Calculated properties

a-HfO₂ with OH coverage of 6.7 nm⁻², O atom (in C4H10AlO; bonded to C and Al, and to Hf of the surface) of the adsorbed product of the step O-H* + AlMe2(OiPr) → O-AlMe(OiPr)* + CH4, θ = 0.84 nm⁻² by HSE06 ΔSCF on r²SCAN+rVV10 geometries (remark: its lab check passed, but had no case like this; one small patch, and a learned potential made the glass; the product may have lower forms) => binding energy E_b of the oxygen 1s level with respect to the vacuum level of the surface without adsorbates (calibrated to one measured line) 536.29 eV, O 1s binding energy shift relative to the substrate peak 1.94 eV
reaction Al(N(CH3)2)2(Me-amd)* → Al(N(CH3)2)(Me-amd)* + N(CH3)2* on Al/Cu-terminated η2-CuAl(001) (axes b < c < a), Me-amd: N,N'-dimethylacetamidinate by RPBE//rev-vdW-DF2 (remark: this method puts whole depositions too far uphill) => reaction energy E_rxn, non-interacting separate adsorbates -0.03 eV
Zn(C₆H₁₈N₄)(H₂O)₂²⁺ (aq), octahedral, singlet, ligand bound by 4 amine N; ligand, in any protonation state: triethylenetetramine by ωB97M-V/SMD//B3LYP-D4 with 12 explicit outer waters => summed IAO partial charge of the outer waters 0.21 e
V_Ga close to the coherent Al₀.₂₅Ga₀.₇₅N/GaN(0001) heterointerface, Al₀.₂₅Ga₀.₇₅N strained to GaN, d = 4.2 Å from interface 1 into Al₀.₂₅Ga₀.₇₅N, the Ga face (0001) of GaN against Al₀.₂₅Ga₀.₇₅N, 4-fold N coordination by HISS (remark: one site in one model; shallow levels aren't counted; the defect moves or rebonds away from this site; a broken-symmetry spin state) => equilibrium charge state with E_F = E_VBM of GaN 4 e, stable charge state at the CBM of GaN -3 e
C (Fd3̄m, #227), S_C at a Lomer edge dislocation, Burgers vector 1/2⟨110⟩, line along ⟨110⟩, glide plane (001), core structure: 5/7 ring, one defect per 10.1 Å of line by r²SCAN (remark: not checked against measurements; the crystal between the cell's cores is strongly sheared) => Fermi level above the bulk VBM at which the defect at the core changes between charge states +2 and +1 0.10 eV, Fermi level above the bulk VBM at which the defect at the core changes between charge states +1 and 0 1.49 eV, Fermi level above the bulk VBM at which the defect at the core changes between charge states 0 and -1 3.16 eV, charge transition level ε(+2/+1) in the bulk, relative to the VBM 1.87 eV, charge transition level ε(+1/0) in the bulk, relative to the VBM 3.18 eV
rutile TiO₂ with 1 Ti replaced by W and 2 O by N in a supercell of 16 formula units, lowest-total-energy arrangement found, relaxed lattice and positions, Fmm2, b ≥ a in ideal rutile axes by r²SCAN+rVV10 (remark: this method missed its lab check; the cell is polar, so this may be a frozen ferroelectric's response; undoped rutile TiO2 comes out much too soft) => frequency of the soft mode polarized along a 23 cm-1, soft-mode frequency along the b axis 23 cm-1, soft-mode frequency ω_s in the c direction 76 cm-1, ratio of the soft-mode dielectric strength to the ionic permittivity along a 0.81, soft-mode fraction of the ionic dielectric constant along b 0.81, fraction of the c-axis ionic permittivity due to the soft mode 0.35
CTa (Fm3̄m, #225), freestanding 0.61-nm-diameter nanowire oriented along the [111] direction, 20 atoms per unit cell, composition Ta₁₀C₁₀ by RPBE on rescaled r²SCAN geometries => Fermi-level DOS per atom 0.695 states/(eV atom)
bare Mo(110) surface, C atom (bonded to H and 2 C, and to 3 Mo of the surface; one of 2 alike) of intact adsorbed Mo(C6H6)2, θ = 0.89 nm⁻² by PBEsol ΔSCF on r²SCAN+rVV10 geometries (remark: its lab check passed, but had no case like this; partly dissociated, with a bond stretched by over 18%) => C 1s BE (vs. E_F, one-point calibration to experiment) 284.60 eV
layered hexagonal phase of AlN containing beryllium at 8.33% and zirconium at 8.33% of the cation sites, constrained to stay flat, zero pressure, one Al₄₀Be₄Zr₄N₄₈ SQS by LDA (remark: not checked against measurements) => lattice parameter a 3.288 Å, c-axis lattice constant 4.195 Å
amorphous As2Se3, one H2 molecule by r²SCAN on r²SCAN+rVV10 geometries (remark: not checked against measurements; a learned potential made the glass) => E_sol (most stable site, vs. free gas, < 0 if bound, median of 5 cells) 0.02 eV
V_O defect in amorphous In-Si-Zn oxide, In/Si/Zn = 3/1/2 by HSE06 (relaxed in HSE06) (remark: a learned potential made the glass; probably too shallow; leaves out levels buried in the valence band; some of its traps are shallow in r2SCAN, and may ionise in a larger cell) => standard deviation among sites of the filled Kohn-Sham defect level, charge state 0 0.33 eV
the gas-phase abstraction Al(CH3CH(CH3)O)(CH3)2 + H → Al(CH3CH(CH2)O)(CH3)2 + H2 by ωB97M-V//ωB97X-D3(BJ) (remark: this method missed its lab check on activation energies) => enthalpy of the doublet transition state relative to the separated reactants at 298 K 33.9 kJ/mol